Calculations on Cd3ZnS3Se (P4/mmm) with SOGGA (remark: doubtful: it includes the strain energy of another functional's geometry) yield a ΔE_f of -0.45 eV per atom. Calculations on tetragonal Fe7Pt (P4/mmm, No. 123) with DFT-PBEsol yield a ΔE_f of -0.02 eV per atom. With optB86b-vdW, we obtain for trigonal Rh3Pt2Ni (P3m1, No. 156) (remark: not the ground state; doubtful: it includes the strain energy of another functional's geometry) a ΔE_f of 0.06 eV per atom. With BLYP, we obtain for tetragonal Ti2IrPtNi2Ga2 (P-4m2, No. 115) (remark: doubtful: it includes the strain energy of another functional's geometry) a ΔE_f of -0.56 eV per atom. With mBEEF, we obtain for tetragonal Zr8Cr (I4/mmm, No. 139) (remark: doubtful: it includes the strain energy of another functional's geometry) a ΔE_f of 0.17 eV per atom. With hybrid DFT (HSE06), we obtain for tetragonal AgAuZnSiSe4 (I-4, No. 82) a ΔE_f of -0.40 eV per atom. Calculations on orthorhombic CoPSiO (Pmc21, No. 26) with vdW-DF2 (remark: doubtful: it includes the strain energy of another functional's geometry) yield a ΔE_f of -0.84 eV per atom. Calculations on trigonal Zr2Ni4GaSb (P-3m1, No. 164) with hybrid DFT (HSE06) yield a ΔE_f of -0.65 eV per atom. With DFT-PBEsol, we obtain for CoRhNi4Al8 (P2/m) a ΔE_f of -0.69 eV per atom. Calculations on orthorhombic BaMgF4 (Cmcm, No. 63) with rev-vdW-DF2 (remark: doubtful: it includes the strain energy of another functional's geometry) yield a ΔE_f of -3.88 eV per atom. With hybrid DFT (HSE06), we obtain for trigonal PbGeSi (P-3m1, No. 164) a ΔE_f of 0.20 eV per atom. Calculations on orthorhombic K8NaLi3Sb4 (Imm2, No. 44) with DFT-PBEsol yield a ΔE_f of -0.45 eV per atom.